First-principles data

1. amorphous Ge34As11Ga7S48: HSE (remark: a learned potential made the glass) computed gap without tail states 2.23 eV
2. non-crystalline Ga$_{15}$Ge$_{40}$As$_{5}$S$_{40}$: r2SCAN+D3 (remark: a learned potential made the glass) computed gap without tail states 1.57 eV
3. non-crystalline Ge$_{24}$As$_{18}$S$_{58}$: HSE (remark: a learned potential made the glass) computed gap without tail states 2.64 eV
4. non-crystalline Ge$_{35}$S$_{65}$: HSE (remark: a learned potential made the glass) computed gap without tail states 2.90 eV
5. non-crystalline Ga$_{15}$As$_{45}$S$_{40}$: HSE (remark: a learned potential made the glass) computed gap without tail states 1.89 eV
6. amorphous Sb24Ge20S56: HSE (remark: a learned potential made the glass) computed gap without tail states 2.20 eV
7. amorphous As40Ga10S50: HSE (remark: a learned potential made the glass) computed gap without tail states 2.27 eV
8. non-crystalline Ge$_{11.5}$Si$_{10}$As$_{24}$S$_{54.5}$: HSE (remark: a learned potential made the glass) computed gap without tail states 2.71 eV
9. non-crystalline Ge$_{22}$Si$_{19}$Se$_{29.5}$S$_{29.5}$: HSE (remark: a learned potential made the glass) computed gap without tail states 2.61 eV
10. amorphous As24Ge20S56: HSE (remark: a learned potential made the glass) computed gap without tail states 2.74 eV
11. non-crystalline Ge$_{11.5}$As$_{24}$Se$_{38.1}$S$_{26.4}$: HSE (remark: a learned potential made the glass) computed gap without tail states 2.53 eV
12. non-crystalline Ge$_{26}$S$_{74}$: HSE (remark: a learned potential made the glass) computed gap without tail states 3.15 eV
13. non-crystalline Ga$_{15}$Ge$_{34}$S$_{51}$: HSE (remark: a learned potential made the glass) computed gap without tail states 2.16 eV
14. non-crystalline Ge$_{21}$S$_{79}$: HSE (remark: a learned potential made the glass) computed gap without tail states 3.20 eV
15. non-crystalline Si$_{14}$Sb$_{14}$Se$_{72}$: r2SCAN+D3 (remark: a learned potential made the glass) computed gap without tail states 1.50 eV
16. non-crystalline Ga$_{13}$Ge$_{19}$Te$_{68}$: HSE (remark: a learned potential made the glass) computed gap without tail states 1.34 eV
17. non-crystalline Ge$_{19}$As$_{31}$Se$_{50}$: r2SCAN+D3 (remark: a learned potential made the glass) computed gap without tail states 1.65 eV
18. amorphous As24Si13Ge11.5Te51.5: r2SCAN+D3 (remark: a learned potential made the glass) computed gap without tail states 1.12 eV
19. non-crystalline Ge$_{18}$Si$_{15}$As$_{27}$S$_{40}$: HSE (remark: a learned potential made the glass) computed gap without tail states 2.21 eV
20. non-crystalline Ge$_{34}$S$_{66}$: HSE (remark: a learned potential made the glass) computed gap without tail states 2.89 eV
21. non-crystalline Ge$_{18}$Si$_{10}$As$_{27}$Te$_{45}$: HSE (remark: a learned potential made the glass) computed gap without tail states 1.35 eV
22. non-crystalline Ge$_{15}$As$_{44}$S$_{41}$: HSE (remark: a learned potential made the glass) computed gap without tail states 2.27 eV
23. non-crystalline Si$_{15}$S$_{85}$: HSE (remark: a learned potential made the glass) computed gap without tail states 3.45 eV
24. non-crystalline Si$_{20}$S$_{80}$ (at.%): r2SCAN+D3 (remark: a learned potential made the glass) computed gap without tail states 2.79 eV
25. non-crystalline Ga$_{13}$Ge$_{19}$Se$_{47.6}$S$_{20.4}$: r2SCAN+D3 (remark: a learned potential made the glass) computed gap without tail states 1.81 eV
26. non-crystalline Ge$_{7}$As$_{19}$Sb$_{7}$S$_{67}$: r2SCAN+D3 (remark: a learned potential made the glass) computed gap without tail states 2.14 eV
27. non-crystalline Ge$_{40}$As$_{20}$S$_{40}$ (at.%): r2SCAN+D3 (remark: a learned potential made the glass) computed gap without tail states 1.50 eV
28. non-crystalline Si$_{18}$Se$_{53.3}$S$_{28.7}$: HSE (remark: a learned potential made the glass) computed gap without tail states 2.68 eV